Task: estimate the rev-vdW-DF2//r2SCAN+rVV10 result for the reaction Al* + 3 F* + HI(g) → AlF2I(g) + HF(g) at the added Al atom (originally bonded to 5 F) on α-AlF3(01-12) with an added AlF3 monomer (surface unit cell of 1.92 nm²) (remark: r2SCAN+rVV10 missed its lab check on which materials etch).
Answer: overall reaction energy per atom removed 3.20 eV

Q: What does RPBE//r2SCAN+rVV10 give for the reaction Al* + 3 F* + SiBr4(g) → Al vacancy + AlF2Br(g) + SiFBr3(g) at a top Al atom (originally bonded to 2 O and 2 F) on am-Al2O3 with 7.2 F per nm² of surface (surface unit cell of 1.11 nm²) (remark: r2SCAN+rVV10 missed its lab check on which materials etch; one patch of a glass that a learned potential made; the surface is metastable, as it has a lower form)?
A: The overall reaction energy per atom removed is 1.49 eV.

Q: What does RPBE//r2SCAN+rVV10 give for the etch reaction Cu(s) + HCl(g) + NH3(g) → CuCl(NH3)(g) + 0.5 H2(g) of Cu(s) in Fm-3m (remark: only r2SCAN+rVV10 has a lab check's verdict)?
A: The overall reaction energy per atom removed is -0.06 eV.

Q: What does RPBE//r2SCAN+rVV10 give for the etch reaction MgCl2(s) + 2 THF(g) → MgCl2(THF)2(g) of bulk MgCl2 in R-3m (remark: only r2SCAN+rVV10 has a lab check's verdict)?
A: The overall reaction energy per atom removed is -0.04 eV.